Computed values

| formula | case | functional | remark | result |
|---|---|---|---|---|
| the first intermediate in the aqueous cleavage of the Si-N bond of Si(OSiH3)2(NH2)-NHSiH3 (a cluster model of silicon oxynitride) by H2F3⁻ | 3 further explicit waters, etchant at 1 mol/L, associative path; at this point: adduct | B3LYP-D4/C-PCM | - | internuclear distance of the scissile Si–N bond to the leaving group 1.734 Å; Si–F distance to the incoming group 1.744 Å; angle of the new bond relative to the bond to the leaving group 89 degrees |
| NiCp(NO) adsorbed on Si-terminated NiSi2(111) precovered with 15.6 Si per nm² | 1.15 nm² cell | rev-vdW-DF2 | the surface itself rearranges | nitrogen–oxygen bond length in the adsorbate 1.50 Å |